Simulation summary

ScHfP2 in I41/amd, (110) surface, 3.7 Å film; r2SCAN meta-GGA; work function 3.66 eV
Sc2CoGa in Fm-3m, (110) surface, 6.8 Å film; HSE06 hybrid DFT (remark: not the ground state; doubtful); work function 4.02 eV
MnFeCoNi in I-4m2, (100) face, thickness t = 6.9 Å; HSE06 hybrid DFT (remark: doubtful); work function 4.38 eV
Pt5Al in P4/mmm, (110) surface, 7.9 Å film; HSE06 hybrid DFT; work function 5.32 eV